Calculated properties

With r²SCAN, we obtain for NbPSe [Immm] a T_c (μ* = 0.10) of 1.3 K and a T_c (μ* = 0.16) of 0.22 K.
Calculations on BaLa2MnS5 [I4/mcm] with r²SCAN and HSE06 yield an ε_inf of 6.08, an ionic dielectric constant of 15.4, a n of 2.47, a double refraction of 0.008, a sub-gap reflectivity R of 0.179 and an electronic contribution to the polarizability of 33.4 Å³ per formula unit.